Computed values

According to PBEsol, monoclinic (P21/c) Hf0.5Zr0.5O2 with Al on 6.25% of the cation sites and P on 6.25% of the cation sites (stress-free, one quasi-random Hf14Zr14Al2P2O64 cell) (remark: not checked against measurements; a more distorted form of the stress-free monoclinic phase is lower) has a shortest edge of the pseudocubic cell of 5.125 Å, a middle edge of the pseudocubic cell of 5.151 Å and a longest edge of the pseudocubic cell of 5.317 Å.
At the r²SCAN+rVV10 level, an unsupported 6-cation-layer (100) slab cleaved from ferroelectric o-ZrO2 (Pca21) (top and bottom surfaces each losing 1 O per 26 Å² cell and gaining 2 F per O lost, polar direction c) (remark: not checked against measurements; the bare film is only metastable) shows an energy change from the bare film (per O replaced by 2 F, taking up HF and giving off H2O, negative if favorable) of -2.725 eV and a change in ionisation energy from the bare film (from the bulk band edge, mean of both faces) of 0.41 eV.
At the PBEsol level, Sn diffusion along the coincidence interface of Cu(111) with C-terminated 3C-SiC(-1-1-1) (matched at 13:9 surface cells, rotated by 13.9°, SiC strained by -1.4% and -1.4%) (remark: the same calculation in r2SCAN missed its lab check; an idealized interface) shows a segregation energy from its most stable site in bulk Cu (negative if bound) of -0.25 eV.
At the HSE06 level, the Mg_B–H_i center in h-BN (space group P6_3/mmc) (at the measured lattice, charge -1, spin 1/2, about Cs symmetry, nucleus: B with 3 N at 1.48 to 1.51 Å, with the most spin) (remark: this charge is never the stable one; in a test radical the isotropic part was over 25% off the all-electron value) shows an isotropic ¹¹B hyperfine coupling a of 77.8 MHz and an axial ¹¹B hyperfine coupling b (A∥ = a + 2b) of 26.2 MHz.
At the r²SCAN + a Boltzmann size-effect model level, Pd2In (space group Pnma) ((111) top surface, current in that plane and perpendicular to [1-10], single crystal with fully diffuse surfaces) (remark: not checked against measurements; its bulk resistivity comes from a calculation that missed its lab check) shows a square-wire resistivity at 295 K (5 nm wide) of 27.6 μΩ cm, a square-wire resistivity at 295 K (10 nm wide) of 17.8 μΩ cm and a square-wire resistivity at 295 K (20 nm wide) of 12.9 μΩ cm.
At the r2SCAN level, Ti-doped polar orthorhombic Hf0.5Zr0.5O2 (Pca2₁) with Ti on 12.5% of cation sites (Hf14Zr14Ti4O64 SQS supercell, one configuration, matched to the polar phase's (001) plane at -2% biaxial strain, own lowest-energy orientation) (remark: not checked against measurements) shows a shortest edge of the pseudocubic cell of 4.909 Å, a middle edge of the pseudocubic cell of 5.161 Å and a longest edge of the pseudocubic cell of 5.285 Å.
According to r²SCAN on r²SCAN+rVV10 geometries, a Mo atom (bonded to 4 N, and to 3 Mo of the surface) of intact adsorbed Mo(NMe2)4 on clean Mo(110) surface (0.89 nm⁻² coverage) (remark: partly dissociated, with a bond stretched by over 18%) has a Bader charge of Mo (ground state) of 1.11 e, a Bader charge of Mo (with the core hole, counting its charge) of 0.72 e and an adsorbate's gain of Bader electrons with the core hole (which overstates the charge transfer) of 1.21.
At the rev-vdW-DF2 level, AlH(CH3) on Al-terminated D0₂₃-ZrAl3(110) shows a shortest bond from adsorbate Al to surface Al of 2.66 Å, a shortest bond from adsorbate Al to surface Zr of 2.79 Å, a shortest bond from adsorbate H to surface Al of 1.72 Å, a Al-C bond length within the adsorbate of 1.97 Å, a C-H bond length within the adsorbate of 1.10 Å and a Al-H bond length within the adsorbate of 1.86 Å.
According to DD-PBE0 on HSE06 geometries, Al on Si's site next to Se on Si's site in diamond cubic Si (space group Fd-3m) (charge 0, spin 1/2, about C3v symmetry, nucleus: Al with 3 Si at 2.41 Å and 1 Se at 2.55 Å, part of the defect, 4.04 Å from the atom with the most spin) (remark: probably depends on the cell's size; the isotropic part lacks core polarization) has an isotropic ²⁷Al hyperfine coupling a of 2.18 MHz and an axial ²⁷Al hyperfine coupling b (A∥ = a + 2b) of 2.10 MHz.
According to PBEsol on HSE06 geometries, F on O's site next to F on O's site in rutile TiO2 (space group P42/mnm) (charge +1, spin 1/2, about C1 symmetry, nucleus: Ti with 6 O at 2.01 to 2.04 Å, with the most spin) (remark: not checked against measurements; this charge is never the stable one) has a quadrupole coupling eQVzz/h of ⁴⁷Ti of 12.2 MHz.
According to HSE06, the Ag_i defect in antimonselite (Sb2Se3) (remark: a lower state may be missing; less sure for a partly filled d or f shell; this method missed its lab check) has a transition level above valence band (+1/-1) of 1.20 eV and a transition level below conduction band (+1/-1) of 0.24 eV.
According to r2SCAN, N on O's site next to a vacancy of O in cubic Y2O3 (space group Ia-3) (charge +1, C1 symmetry, local vibrational mode: the only one, mainly a stretch of Y-N) (remark: its lab check passed, but had no case like this) has a harmonic wavenumber of 671 cm-1 and a harmonic wavenumber (¹⁵N in place of ¹⁴N at the defect's N) of 655 cm-1.
According to r²SCAN+rVV10, a gain peak (mostly the N-H stretch of hydrogen-bonded NH2 bonded to Hf and Si; the higher in wavenumber of 2 such) in the infrared difference spectrum (after less before, reacting groups only, field normal to the surface, 20 cm-1 line width) of the step N-HfCl3* + NH3 → N-HfCl2(NH2)* + HCl (earlier: HfCl4 binds at N-H and loses Cl as HCl) on β-Si3N4(0001) with surface densities of 6.0 nm⁻² for NH2 and 6.0 nm⁻² for NH (1.5 nm² per periodic cell) (remark: not checked against measurements; the product may have lower forms) has an infrared intensity gained (per cell, as that of one line of the same height) of 27 km/mol.
At the PBEsol level, an isolated Cr adatom on Os(0001) (remark: the same calculation in r2SCAN+rVV10 missed its lab check on barriers; functionals disagree on its spin) shows a hopping diffusion barrier in the easiest direction of 0.386 eV.
At the r²SCAN+rVV10 level, a gain peak (mostly the antisymmetric deformation of CH3 bonded to C) in the infrared difference spectrum (after less before, reacting groups only, field normal to the surface, 20 cm-1 line width) of the step Ge-H* + Hf(NEtMe)4 → Ge-NEtMe* + HfH(NEtMe)3 on H–Ge(100)(2×1) with one Ge–H bond per dimer atom (1.3 nm² per periodic cell) (remark: not checked against measurements; the product may have lower forms) shows an infrared intensity gained (per cell, as that of one line of the same height) of 3.9 km/mol.
At the HSE06 ΔSCF on r²SCAN+rVV10 geometries level, an N atom (bonded to 2 C and Sn; one of 2 alike) of intact adsorbed Sn(NMe2)4 on fluorinated monoclinic HfO2(-111) surface (18.3 F/nm²) (0.76 nm⁻² coverage) (remark: not checked against measurements; the surface is metastable, as it has a lower form; a bond of the surface opens) shows a core-level N 1s binding-energy shift (relative to N bonded to 2 C and Sn in gaseous Sn(NMe2)4) of 2.29 eV.
At the PBEsol on r²SCAN geometries level, substitutional V on the W site in amorphous W2C (site-averaged) (remark: not checked against measurements; a learned potential made the glass) shows a substitution energy (against bulk V and bulk W) of -0.98 eV.
According to r2SCAN, an O atom (bonded to 3 Ga; to 3 Ga and 1 Zn without the defect; 2.09 Å from the defect) at an O vacancy (charge +2; the missing O was bonded to 3 Ga; nearest metals Ga at 1.8 Å, Ga at 2.4 Å, Ga at 2.6 Å, Ga at 2.9 Å and Ga at 3.3 Å) in amorphous gallium-zinc oxide (5:1 Ga:Zn) (remark: such values missed their lab check; a learned potential made the glass; includes a lasting rearrangement of the glass) has a quadrupole coupling C_Q of ¹⁷O of 6.08 MHz and a field-gradient asymmetry η of 0.37.
According to r²SCAN+rVV10, a 5-layer stack of InSe in AbbA BccB CaaC BccB CaaC stacking (site order: bottom to top, uppercase = anion) (remark: not checked against measurements) has a mean electrostatic potential at layer 5's atoms minus layer 4's (from the bottom) of -16.3 mV and an electron transfer upward from layer 4 to layer 5 of 0.45 ×10¹² cm⁻².
At the HSE06 on r²SCAN geometries level, an O atom (bonded to 1 In, 1 Ga and 1 Zn; 3.42 Å from the defect) at interstitial H (charge -1; as a hydroxyl; nearest metals Ga at 2.4 Å, Zn at 2.4 Å, In at 2.5 Å, In at 2.8 Å and Ga at 3.3 Å) in amorphous InGaZnO4 (cooled at 3 K/ps) (remark: such values missed their lab check; a learned potential made the glass; it may ionize in a larger cell; metals trap two of the electrons, and in HSE06 such forms are almost never as stable as charge +1; includes a lasting rearrangement of the glass) shows a quadrupole coupling C_Q of ¹⁷O of 5.36 MHz.
At the ωB97M-V/SMD//B3LYP-D4 level, the titanium silicate model compound SiF3-OTi(OH)3 undergoing Si–O cleavage by HF combined with H3O⁺ in aqueous medium (explicit solvation by 3 extra waters, 1 molar etchant in preassociated form, associative channel) (remark: this method missed its lab check; the metal has fewer neighbors than in many solids, so may react far more easily than its film; the metal may hold too few waters; forms with a further bridge, which can be much lower, were left out) shows a Gibbs energy barrier at 25 °C (largest rise from the reactants or any minimum reached first, even off the path) of 32.7 kJ/mol and a log10 of the Eyring rate per bond in s⁻¹ (25 °C, 1 mol/L of preassociated etchant) of 7.1.
According to HISS, a Si dangling bond (backed by two Si and one Ge) with added OH near the interface of HfO2/SiO2 on Si0.5Ge0.5(001) strained to Si (interface 1 (upper (001) face of Si0.5Ge0.5 under SiO2), 0.6 Å into Si0.5Ge0.5) (remark: one site in one model; the site was built around H, so may be tight; a lower structure may be missing; its depth differs with its charge; not checked against measurements) has a binding energy (positive if bound) relative to a free OH radical (charge 0 before and after) of 4.73 eV, a binding energy (positive if bound) relative to a free OH radical (Fermi level at the VBM of Si0.5Ge0.5) of 4.73 eV, a binding energy (positive if bound) relative to a free OH radical (Fermi level at mid-gap of Si0.5Ge0.5) of 4.73 eV and a binding energy (positive if bound) relative to a free OH radical (Fermi level at the CBM of Si0.5Ge0.5) of 4.36 eV.
According to r²SCAN+rVV10, the reaction O-H* + Mn(iPr-amd)2 → O-Mn(iPr-amd)* + HiPr-amd (first ligand exchange; iPr-amd = N,N'-diisopropylacetamidinato) on hydroxylated α-Al2O3(0001), with 15.3 bridging OH per nm² (1.37 nm² cell) has a zero-point correction to the reaction energy (from the separated reactants to the separated products) of 0.01 eV.
At the r2SCAN level, an O atom (bonded to 1 In, 1 Ga and 2 Zn; 2.68 Å from the defect) at an O vacancy (charge +2; the missing O was bonded to 1 In, 1 Ga and 1 Zn; nearest metals In at 2.2 Å, Ga at 2.3 Å, Zn at 2.4 Å, Zn at 3.2 Å and Zn at 3.3 Å) in amorphous oxide with a metal composition of In:Ga:Zn = 1:1:2 (remark: such values missed their lab check; a learned potential made the glass) shows a quadrupole coupling C_Q of ¹⁷O of -2.51 MHz and a field-gradient asymmetry η of 0.81.
At the ωB97M-V/SMD//B3LYP-D4 level, the aqueous cleavage of the Si-Si bond of SiH2(NH2)-SiH3 (a cluster model of silicon-rich nitride) by F⁻ (3 added explicit waters, c(etchant) = 1 mol/L, associative path instead of the lowest path located) (remark: this method missed its lab check; rough, as a constrained structure stands in for a saddle) shows a Gibbs energy barrier at 25 °C (largest rise from the reactants or any minimum reached first) of 69.8 kJ/mol.
According to RPBE on r²SCAN geometries, the Nb_Al defect in RhAl (space group Pm-3m) (Δμi ≤ 0 and vacancy E_f ≥ 0 as the only bounds on the rich limits, no limits from other compounds) (remark: not checked against measurements) has a solution energy (Rh-rich, Nb from bulk Nb) of 0.12 eV and a solution energy (Al-rich, Nb from bulk Nb) of 1.70 eV.
According to r²SCAN+rVV10//rev-vdW-DF2, C_ad on the Al/Ru-terminated (110) facet of RuAl (remark: the same calculation in rev-vdW-DF2 missed its lab check; the slab's lower magnetic state isn't used) has a formation energy (against CH4(g) and H2(g)) of 1.28 eV.
According to optB86b-vdW, a bilayer of GaSe-type GaInS2 (S-Ga-In-S from the bottom) on SnSe2 in AbC BccB stacking (bottom-up stacking notation, uppercase anions, strained into a commensurate 1×1 cell) (remark: not checked against measurements; sensitive to the choice of valence shells) has an energy relative to AbC AbbA stacking of 7.14 meV per unit cell and an interlayer spacing between the facing atomic planes of 3.089 Å.
At the r2SCAN level, an O atom (bonded to 1 In and 3 Zn; 3.51 Å from the defect) at an O vacancy holding one H (charge +1; as H on metal; the missing O was bonded to 2 In and 1 Zn; nearest metals Zn at 2.0 Å, In at 2.1 Å, In at 2.5 Å, Zn at 2.8 Å and Zn at 3.2 Å) in amorphous indium-zinc oxide (1:5 In:Zn) (remark: such values missed their lab check; a learned potential made the glass) shows a quadrupole coupling C_Q of ¹⁷O of -2.34 MHz and a field-gradient asymmetry η of 0.10.
At the r²SCAN on HSE06 geometries level, the Al_Hf–Al_Hf center in HfZrO4 (space group Pc) (polar orthorhombic phase, Hf and Zr in alternate (001) planes, charge -1, spin 1/2, about C1 symmetry, nucleus: O with 1 Al at 1.86 Å and 1 Zr at 2.22 Å, with the most spin) (remark: this charge is never the stable one; in a test radical the isotropic part was over 25% off the all-electron value) shows an isotropic ¹⁷O hyperfine coupling a of -88.3 MHz and an axial ¹⁷O hyperfine coupling b (A∥ = a + 2b) of -107 MHz.
According to HSE06 ΔSCF, an added O atom (bonded to 4 Ga at 2.03 to 2.06 Å; 1.6 Å into the GaN from the interface at the Ga face (0001) of GaN) at an N vacancy with added O (charge +1; 1.6 Å into the GaN from the interface at the Ga face (0001) of GaN) in a stack of pseudomorphic Al0.25Ga0.75N on GaN(0001) (remark: atoms' shifts narrowly missed their lab check; one small model of the interface; the alloy is an ordered stand-in) has a core-level O 1s binding energy (from the valence band maximum of GaN, calibrated to one measured line) of 530.28 eV.
At the harmonic transition-state theory on optB88-vdW//rev-vdW-DF2 level, the reaction cyclo[C(C(CH)(CH3))CHCHC(CH3)(O)CHCH]* + O* → cyclo[C(C(CH)(CH3))CCHC(CH3)(O)CHCH]* + OH* on Ru(10-11) (remark: the same calculation in rev-vdW-DF2 missed its lab check on barriers) shows a log10 of the forward rate constant in s⁻¹ (200 °C, per site at unit coverages) of -2.9, a log10 of the forward rate constant in s⁻¹ (300 °C, per site at unit coverages) of -0.1 and a log10 of the forward rate constant in s⁻¹ (400 °C, per site at unit coverages) of 1.9.